DFT results

rhombohedral ordered Mg<sub>0.5</sub>Zn<sub>0.5</sub>O (No. 166), neutral vacant Mg site (Va<sub>Mg</sub>), 28-atom supercell under -1.6% (0001) biaxial strain ({111} of the parent cubic lattice), pure-element chemical potentials / MACE-MPA-0 (machine-learned potential) / defect formation energy: 6.01 eV
Cu4SnAs10 (R3m), Pt substituting for Cu (4-fold site), 1 in 8 / AM05 (remark: doubtful: it includes the strain energy of another functional's geometry) / substitution energy: 0.20 eV